Simulation summary

transition-state theory on r2SCAN+rVV10 predicts that the reaction AsH3 → AsH2* + H* (with the H going to the surface's O, opening one of the surface's Si-O bonds) on amorphous SiO2 with 4.1 OH per nm² (1.45 nm² cell, gas at 10 Pa) (remark: this method missed its lab check on sticking probabilities; one patch of a glass that a learned potential made; the slab has a lower form) has an Arrhenius activation energy of the surface reaction starting from the adsorbed state at 250 °C of 2.18 eV, a log10 of the prefactor of the reaction from the adsorbed state in s⁻¹ at 250 °C of 12.0, a log10[k(250 °C)/s⁻¹] for the adsorbed precursor state reacting of -9.0, a log10 k_r (reverse reaction, k_r in s⁻¹) at 250 °C of 2.2 and a log10(forward TOF / s⁻¹) at 250 °C, without the back reaction of -16.3.